Simulation summary

crystal; space group; system; theory; remark; result
SnHfO4; P21/c; -; r2SCAN meta-GGA; -; calculated bandgap 3.00 eV
lithium metaantimonate; R3̄, no. 148; biaxially strained by -4.5% in the (112̄0) plane, cell otherwise fixed; DFT (PBE); -; "mean nearest-neighbour distance 1.982 Å; minimum first-shell distance around O 1.970 Å; maximum first-shell bond length around oxygen 2.053 Å"
WReS₂Se₂; P6̄m2, no. 187; at p = 6 GPa; DFT (PBEsol); -; calculated bandgap 0.00 eV
Ti₃Co₃Ge₂Si; P6̄, no. 174; biaxially strained by +2% in the (0001) plane, cell otherwise fixed; DFT (PBEsol); doubtful; strain energy per atom 13.00 meV per atom
ZrO2; P42/nmc; -; DFT (PBE); doubtful; harmonic mean of the directional hole effective masses 1.486 m0
2H-molybdenum(IV) telluride; -; at p = 1.5 GPa; LDA (VWN); -; harmonic mean of the directional hole effective masses 1.444 m0
K₃TaNb₂O₉; Cmmm, no. 65; -; DFT (PBEsol); doubtful; harmonic mean of the directional hole effective masses 1.450 m0
WGa₂B₂; Imm2, no. 44; (100) plane strained biaxially by -1.6%; DFT (PBE); -; "maximum first-shell bond length around boron 1.703 Å; strain along the (100) plane normal 1.089 %"
Cd₄SSeTe₂; Pm, no. 6; -; DFT-LDA; doubtful: it includes the strain energy of another functional's geometry; ΔEf -0.32 eV/atom
SnSiO₄; Cmmm, no. 65; -; SCAN; -; calculated bandgap 2.86 eV
CrZrCN; Cm, no. 8; -; MACE-MPA-0 (machine-learned potential); -; mean atomic volume 10.3 Å3/atom
ZnGaS₂Cl; P2/m, no. 10; at p = 3 GPa; DFT (PBE); -; mean atomic volume 19.8 Å3/atom
Cr₂OTeBr₂; Pmm2, no. 25; -; rev-vdW-DF2; -; "density of states within about 0.2 eV of the Fermi energy 0.572 states/eV per atom; spin polarisation of the electronic states near the Fermi level 89.16 %; highest spin moment of any atom 3.564 μ_B"
ZrNiGe; F4̄3m, no. 216; using the TiNiGe cell parameters; DFT (PBE); -; net magnetization 0.00 μB per atom
B₂NP; P6̄m2, no. 187; -; PBE+D3(BJ); -; "lattice constant a 2.911 Å; length of lattice vector c 6.605 Å; ρ 2.281 g/cm³; mean nearest-neighbour distance 1.681 Å"
Lu2PCl2Br; P2/m; -; PBE+D3(BJ); without LO-TO splitting; highest Γ-point phonon frequency 374 cm^-1